First-principles data

Task: estimate the r2SCAN result for B20 PtAl.
Answer: frequency of the lowest Γ-point optical mode (negative values denote imaginary frequencies) 98.23 cm⁻¹

Task: estimate the MACE-MPA-0 (machine-learned potential) result for PtIn₂ [Fm3̄m, no. 225] (uniaxial [110] strain of +1.5%).
Answer: frequency of the lowest Γ-point optical mode (negative values denote imaginary frequencies) 121.6 cm⁻¹

Q: What does PBEsol give for WSe₃ [Pm3̄m, no. 221] (biaxially strained by +2.4% in the (001) plane) (remark: doubtful)?
A: The frequency of the lowest Γ-point optical mode (negative values denote imaginary frequencies) is -79.56 cm⁻¹.

Q: What does LDA give for Cu₂CdTiS₂Se₂ [Fmm2, no. 42]?
A: The frequency of the lowest Γ-point optical mode (negative values denote imaginary frequencies) is 45.05 cm⁻¹.

Q: What does r2SCAN give for ZrTi2Pt3Si3 [P3m1] (-2% biaxial strain in the (0001) plane)?
A: The frequency of the lowest Γ-point optical mode (negative values denote imaginary frequencies) is 78.08 cm⁻¹, the mean clamped-ion dielectric constant is 15.97 and the isotropically averaged refractive index n(λ → ∞) is 3.996.

Q: What does PBEsol give for Sc₉Hf₂Zr [Immm, no. 71] (uniaxial [010] strain of -1.5%)?
A: The frequency of the lowest Γ-point optical mode (negative values denote imaginary frequencies) is 77.44 cm⁻¹.

Task: estimate the SevenNet-0 (machine-learned potential) result for Bi₂O₂Se [I4/mmm, no. 139].
Answer: frequency of the lowest Γ-point optical mode (negative values denote imaginary frequencies) 22.11 cm⁻¹

Q: What does r2SCAN give for Sn3GeSe4 [Cm] (at 1 GPa)?
A: The frequency of the lowest Γ-point optical mode (negative values denote imaginary frequencies) is 19.17 cm⁻¹.